Computed values

H/Si(100)-(2×1) with H-Si-Si-H dimers, etch step H2O2(g) → OH (on the site's neighbour Si) + OH (on the site's own Si), with the surface's Si-Si parted (the first reaction of H2O2 near the Si-O back bond of (*O)2(*SiH)SiH; O inserted in two of its back bonds), 1.18 nm² surface cell by r2SCAN+rVV10 (remark: not checked against measurements) -> adsorption energy before reaction (negative if bound) -0.34 eV, reaction energy (from the separated reactants to the product) -6.04 eV
low-cristobalite SiO<sub>2</sub>(101) with 4.9 single silanol groups per square nanometre, reaction O-H* + ZrCp(NMe2)3 → O-Zr(C5H5)(NMe2)2* + HNMe2 (first ligand exchange), 1.63 nm² surface cell by HSE06-D3(BJ)//r2SCAN+rVV10 (remark: not checked against measurements) -> adsorption energy before reaction (negative if bound) -1.18 eV, reaction energy (from the separated reactants to the separated products) -1.68 eV, reaction energy (from the separated reactants to the separated products, at the best site found) -1.93 eV, reaction energy (from the separated reactants to the adsorbed products, before desorption) -1.43 eV, desorption energy of the gaseous product -0.25 eV